formula, case, method, remark, result
alpha-quartz silica, "germanium atom occupying a silicon lattice site complexed with copper in an interstitial position, charge +1, atom: O with 1 Si at 1.66 Å, 1 Ge at 1.79 Å and 1 Cu at 1.92 Å, 1.8 Å from the defect", DFT (r2SCAN), -, ground-state partial charge on oxygen from Bader analysis -1.44 e; change in O Bader charge relative to the perfect crystal 0.19 e
"ZnO(0001) (wurtzite, hydroxylated, 5.6 bridging OH/nm²)", "surface O atom (bonded to H and Zn, and to Cl of the adsorbate; 0.6 Å above the adsorbate-free surface's top heavy atom) beside intact adsorbed Cl2, coverage 0.92 × 10¹⁴ cm⁻²", r2SCAN on r2SCAN+rVV10 geometries, "the slab has an unscreened polarization field; partly dissociated, with a bond stretched by over 18%; at best metastable, as a reacted form is lower; a bond of the surface opens; less sure, as electrons probably drifted into a level that the hole pulls down", "Q_Bader of O (final state, incl. core-hole charge) -0.71 e"